Simulation summary

compound; symmetry; system; theory; remark; surface energy σ [J/m²]
(110) Zr2Co2Sn surface; Cmmm; 7.4 Å film; r²SCAN; -; 1.85
(101) UCuSb2 surface; P4/nmm; 3.9 Å film; GGA-PBEsol; -; 1.12
AgMnSe2; P-3m1; (10-10) surface, 9.8 Å film; GGA-PBEsol; -; 0.45
(001) Pt3AgCu8 surface; C2/m; 12.8 Å film; r²SCAN; doubtful: the cells may differ in a second way, such as a distortion that only some of them made, so their differences needn't come from the stated change; 1.65
(110) NbCuAl surface; I4mm; 12.2 Å film; r2SCAN+SOC; -; 1.96
(001) YNiGe2 surface; Cmcm; 6.2 Å film; MACE-MPA-0 (machine-learned potential); -; 1.04
Pt4Pd3; Immm; (010) surface, 3.9 Å film; HISS; doubtful: it includes the strain energy of another functional's geometry; 1.76
TaTcIrAl; F-43m; (110) surface, 8.7 Å film; LDA; doubtful: it includes the strain energy of another functional's geometry; 2.98
(111) L12 Pu3Ga surface; -; 10.3 Å film; r²SCAN; "not the ground state; doubtful: it includes the strain energy of another functional's geometry"; 1.10
(110) Mg4Sc5Al surface; P4/mmm; 5.0 Å film; HSE; doubtful: it includes the strain energy of another functional's geometry; 1.15
(010) CaH2F4 surface; Fddd; 10.1 Å film; r²SCAN; -; 0.49
CdTe (cadmium(II) telluride); Pbca; (110) slab, 9.0 Å film; HSE; -; 0.29
K2PdS2; Immm; (100) surface, 7.2 Å film; LDA; doubtful: it includes the strain energy of another functional's geometry; 0.92
(10-11) Nb7Ir6 surface; R-3m; 8.9 Å film; LDA; doubtful: it includes the strain energy of another functional's geometry; 3.22
(10-10) ZrNiGe surface; P63mc; 10.6 Å film; r2SCAN+rVV10; -; 2.61
KLiO; Cmce; (001) surface, 6.4 Å film; r2SCAN+D3(BJ)-ATM; -; 1.01
(110) ZnHfN2 surface; I-42d; 9.9 Å film; r2SCAN+D3(BJ)+SOC; doubtful: it includes the strain energy of another functional's geometry; 2.05
(100) La2Pd2Sn surface; P4/mbm; 11.7 Å film; GGA-PBEsol; -; 1.24
(11-20) BaPdAgZn surface; R3m; 6.7 Å film; GGA-PBEsol; -; 0.81
(11-20) Ba2SnTe3 surface; P-3m1; 7.1 Å film; GGA-PBEsol; -; 0.54
U2Ru2Sn; P4/mbm; (100) surface, 7.5 Å film; GGA-PBEsol; -; 1.85
(110) Ta2VMo3 surface; P4/mmm; 8.9 Å film; r2SCAN+SOC; doubtful: it includes the strain energy of another functional's geometry; 2.81
(100) Cd2HgTe3 surface; Cmc21; 13.8 Å film; SevenNet-0+D3(BJ) (machine-learned potential); -; 0.31
SbAlTe3; P21/m; (010) surface, 4.0 Å film; SCAN; doubtful: it includes the strain energy of another functional's geometry; 0.14